Simulation summary

Within DFT-r2SCAN, the (013) surface of La3Au9In2 [Immm] (remark: perhaps lowered by a distortion) is found to have a surface formation energy of 0.86 J m-2.
Within r²SCAN+rVV10, the (10-12) face of hexagonal TlSc4Se3 [P6_3/mmc, hexagonal] is found to have a surface formation energy of 1.05 J m-2.
The (001) face of anti-K2NiF4-type Ca4Sb2O was studied in r²SCAN+rVV10, where its surface formation energy equals 0.57 J m-2.
Within DFT-r2SCAN, the (10-14) face of rhombohedral HgCd3Pb2 [R-3m, rhombohedral] is found to have a surface formation energy of 0.38 J m-2.
Within DFT-r2SCAN, the (221) surface of TiNbTc2 [Fm-3m] is found to have a surface formation energy of 3.10 J m-2.
Within DFT-r2SCAN, the (111) face of cubic LiMgCuAl [F-43m, cubic] is found to have a surface formation energy of 0.83 J m-2.
The (211) face of orthorhombic LaCo3Si2 [Imma, orthorhombic] (nonmagnetic calculation) was studied in DFT-r2SCAN, where its surface formation energy equals 1.87 J m-2.
Within DFT-r2SCAN, the (001) face of Cu3Ti-type Cu3Sn is found to have a surface formation energy of 0.89 J m-2.